Computed values

Compound & Space group & Case & Method & Remark & Net spin moment of the cell [μB] & Largest spin moment on one atom [μB] \\
\hline
trigonal Ga2SeS & P3m1, #156 & Ge at the Ga position (site 4 of 4), 1 in every 16 substituted & PBE+D3(BJ) & doubtful: the moment doesn't fit the electron count, so bands are partly filled on this k-mesh & 0.556 & 0.076 \\
rhombohedral ZnMgO2 & R-3m, #166 & neutral Zn monovacancy, 28-site supercell & PW91 & - & 1.952 & 0.175 \\